Calculated properties

clean α-Al2O3(0001) slab, surface Al atom (bonded to 5 O; 1.4 Å below the adsorbate-free surface's top heavy atom) beside reacted Ta(NMe2)5 (split into C8H24N4Ta (on Al and O) and C2H6N (on Al)), adsorbed at an areal density of 0.73/nm² / PBEsol ΔSCF on r2SCAN+rVV10 geometries (remark: its lab check passed, but had no case like this; other products may be lower) / Al 2p3/2 relative binding energy (substrate line set to zero): -0.07 eV
bare NiAl(110), surface Al atom (bonded to 6 Ni and 2 Al, and to 2 F of the adsorbate; 0.5 Å above the adsorbate-free surface's top heavy atom) beside reacted WF6 (split into F5W (on Al and Ni) and F (on Al)), coverage 1.08 per nm² / PBEsol ΔSCF on r2SCAN+rVV10 geometries (remark: its lab check passed, but had no case like this; other products may be lower) / Al 2p3/2 relative binding energy (substrate line set to zero): 1.15 eV